HSE12s run on Ag3Ga2AlSe6 [I-4] finished: calculated maximum bandgap in the neighbourhood of the Fermi energy = 1.858 eV, calculated HOMO-LUMO energy gap ΔEHL = 1.858 eV